Simulation summary

| Compound | Space group | Method | Result |
|---|---|---|---|
| C₂₄H₂₆N₆O₄ | P1̄, triclinic | r2SCAN+rVV10 | formation enthalpy -0.2 eV/atom |
| La₈Ge₅S | I4̄, tetragonal | DFT (r2SCAN) | n(Ge 4p) per atom summed over filled states 3.0; occupied Ge 4p band center relative to the Fermi level -1.65 eV; n(S 3p) per atom summed over filled states 4.6; occupied S 3p band center relative to the Fermi level -4.45 eV |
| Pt₃Cu₂Ag | P3̄m1, trigonal | DFT (r2SCAN) | optical absorption per unit volume of a small spherical particle in water between 400 and 700 nm 19 μm²/μm³; optical absorption per unit volume of a small spherical particle in water between 700 and 1350 nm 3.6 μm²/μm³ |
| C₁₁H₁₄Cl₃NO₃ | P2₁, monoclinic | r2SCAN+rVV10 | n(C 2p) per atom summed over filled states 2.7; mean energy of the filled carbon 2p states measured from the valence band edge -4.23 eV; n(H 1s) per atom summed over filled states 0.6; mean energy of the filled hydrogen 1s states measured from the valence band edge -5.12 eV; n(O 2p) per atom summed over filled states 4.7; mean energy of the filled oxygen 2p states measured from the valence band edge -2.84 eV |
| Y₆RhPd₂ | Immm, orthorhombic | DFT (r2SCAN) | product of resistivity and electron mean free path along the least favourable axis 41.4 ×10⁻¹⁶ Ω m² |
| LaIr2O6 | P-31m | hybrid DFT (HSE06) | calculated direct gap Eg^dir 0.81 eV |
| C₂₄H₁₆Cl₂CuN₂O₄ | P1̄, triclinic | r2SCAN+rVV10 | electron effective mass at 15° from the b axis 0.81 m_0; me* (15° from a*) 2.7 m_0 |
| Ba3GeS5 | Pnma | r2SCAN+rVV10 | pressure coefficient of the band gap dE_g/dP 2.9 meV/GPa; calculated band-gap deformation potential dE_g/d ln V -0.13 eV; calculated direct band gap deformation potential ∂Eg,dir/∂ln V -0.23 eV; hydrostatic bulk modulus 43.5 GPa |
| BaLaCuTiO6 | Pmma | r2SCAN shifted to the HSE06 gap | index of refraction for a-polarized light (589 nm) 3.73; index of refraction for b-polarized light (589 nm) 4.44; nc(589 nm) 3.46 |
| Li₃Y₂PuS₆ | C2/m, monoclinic | DFT (r2SCAN) | average volume of lithium atoms by Bader partitioning 4.0 Å³; average volume of yttrium atoms by Bader partitioning 14.2 Å³; average volume of plutonium atoms by Bader partitioning 19.9 Å³; average volume of sulfur atoms by Bader partitioning 31.6 Å³ |
| C₃₀H₃₀CoF₆N₆O₂ | P1̄, triclinic | r2SCAN+rVV10 | magnetic moment on the cobalt atom 2.55 Bohr magnetons; magnetic moment on the oxygen atom 0.04 Bohr magnetons |
| NiRh₆Pd | C2/m, monoclinic | DFT (r2SCAN) | V/N 14 Å³ per atom |
| Sc₂SnO₂ | I4/mmm, tetragonal | DFT (r2SCAN) | formation enthalpy -2.7 eV/atom |
| Ti4Rh5Zn | P4/mmm | DFT (r2SCAN) | closest Ti–Rh contact distance 2.60 Å; closest Rh–Zn contact distance 2.66 Å |
| Li₃BN₂ | P2₁/c, monoclinic | DFT (r2SCAN) | energy separation between the two highest valence bands 0.00 eV |
| Cs₆AuI₂Br₃ | C2/m, monoclinic | r2SCAN+rVV10 | convex hull distance ΔE_hull 59 meV/atom; atomization energy per atom 2.94 eV/atom; crystallographic density Dx 4.12 g/cm³; energy of formation including the spin-orbit interaction -1.609 eV/atom |
| Li₄MnVW₂O₁₂ | P1, triclinic | r2SCAN+U | electron DOS mass mde 1.4 m_0; effective DOS Nc (T = 300 K) 4e+19 cm^-3; separation between the lowest conduction band and the next one of the same spin 0.71 eV; hole effective mass mh* 18 m_0; valence band DOS mass 16 m_0; VB effective density of states at 300 K 1.6e+21 cm^-3 |
| Fe₅NiAl₆ | Cmmm, orthorhombic | DFT (r2SCAN) | average volume of iron atoms by Bader partitioning 17.0 Å³; average volume of nickel atoms by Bader partitioning 16.9 Å³; average volume of aluminum atoms by Bader partitioning 8.2 Å³ |
| MgScInBr₆ | P312, trigonal | r2SCAN+rVV10 shifted to the HSE06 gap | refractive index in the long-wavelength limit 1.99; optical dielectric constant 3.94; refractive index at 589 nm 2.08; Δn(λ → ∞) 0.020; birefringence at 589 nm 0.032; V-number 13 |
| TlBi₂MnO₆ | P1, triclinic | hybrid DFT (HSE06) | magnitude of the largest Mn magnetic moment within atomic spheres 3.34 Bohr magnetons |
| Rb₂MgThTe₄ | P2/m, monoclinic | r2SCAN+rVV10 | calculated smallest same-k valence-to-conduction gap with SOC 1.40 eV |
| ScMg4Hf | P4/mmm | DFT (r2SCAN) | electric field gradient Vzz at Sc -0.83 ×10²¹ V/m²; quadrupole asymmetry parameter for scandium 0.15; magnitude of e²qQ/h at the Sc site 4.43 MHz; highest-frequency Sc NQR line 0.948 MHz; electric field gradient Vzz at Hf 10.0 ×10²¹ V/m²; quadrupole asymmetry parameter for hafnium 0.18 |
| Ni3Rh | C2/m | DFT (r2SCAN) | interband ε2 averaged over 800–2500 nm 55 |
| TiGe | Cmcm, orthorhombic | DFT (r2SCAN) | ε1 at 633 nm -0.21; ε″(633 nm) 19 |
| Na₃Pu₂F₈ | Cmmm, orthorhombic | r2SCAN+U | V/N 14 Å³ per atom |
| Pd₃GaSn₂ | Cmcm, orthorhombic | DFT (r2SCAN) | formation enthalpy -0.5 eV/atom |
| Mn₃Ni | P4/mmm, tetragonal | DFT (r2SCAN) | saturation magnetisation μ_0M_s 1.03 T; spin polarisation at the Fermi level -30 % |
| CsOCN | Ima2, orthorhombic | DFT (r2SCAN) | electric field gradient Vzz at O 11.3 ×10²¹ V/m²; quadrupole asymmetry parameter for oxygen 0.01; magnitude of e²qQ/h at the O site 7.00 MHz; highest-frequency O NQR line 2.10 MHz; electric field gradient Vzz at N -1.42 ×10²¹ V/m²; quadrupole asymmetry parameter for nitrogen 0.27 |
| CsUBr₆ | R3̄m, rhombohedral | r2SCAN+U shifted to the HSE06 gap | refractive index in the long-wavelength limit 1.89; optical dielectric constant 3.57; refractive index at 589 nm 1.99; Δn(λ → ∞) 0.022; birefringence at 589 nm 0.023; optical absorption edge at 1 μm⁻¹ (direct transitions only) 2.80 eV |
| SrCaCuSb₂ | Cmc2₁, orthorhombic | r2SCAN+rVV10 | V/N 28 Å³ per atom |
| Sc₄TiPt₅ | P4/mmm, tetragonal | DFT (r2SCAN) | reflection dip wavelength λ_dip 440 nm; reflectance at the dip minimum 19 % |
| Zn₂AlCr₃S₈ | R3̄m, rhombohedral | DFT (r2SCAN) | VB1–VB2 splitting in the spin channel of the VBM 0.00 eV |